| Formula | Case | Functional | Remark | Perpendicular height above the outermost heavy atom of the adsorbate-free substrate [angstrom] |
|---|---|---|---|---|
| bare monoclinic-phase HfO$_2$ ($\bar{1}$11) substrate | Cl atom (bonded to Si, and to Hf of the surface; Cl-Si 2.37 Å, Cl-surface Hf 2.70 Å; one of 2 alike) of intact adsorbed Si2Cl6, at a coverage of 0.76/nm² | r2SCAN+rVV10 | at best metastable, as a reacted form is lower | 1.7 |